| Compound | System | Theory | Remark | Energy to release H to an interstitial site 4.9 Å into amorphous InGa$_{3}$Zn$_{2}$O$_{8}$, Fermi level at the VBM of amorphous InGa$_{3}$Zn$_{2}$O$_{8}$ [eV] | Binding energy of H relative to interstitial H at 4.9 Å into the amorphous InGa$_{3}$Zn$_{2}$O$_{8}$, positive for bound, E$_{F}$ at the a-InGa$_{3}$Zn$_{2}$O$_{8}$ CBM [eV] |
|---|---|---|---|---|---|
| Sn_Ga-H complex near the a-HfO$_{2}$/a-InGa$_{3}$Zn$_{2}$O$_{8}$ interface | 2.6 Å into the amorphous InGa3Zn2O8 from interface 1 | r2SCAN meta-GGA | one site in one model; includes a wider rearrangement of the stack; not checked against measurements | 0.28 | 0.28 |